C$_2$TaTi (P4/mmm), +2% [100] uniaxial strain / MACE-MPA-0 (machine-learned potential) / ΔE vs. the undeformed cell: 6.611 meV/atom / tension-positive uniaxial stress: 9.834 GPa
MgZn7O8 (Pm), -1% uniaxial strain along [001] / DFT (PBE) / calculated band-gap energy: 1.00 eV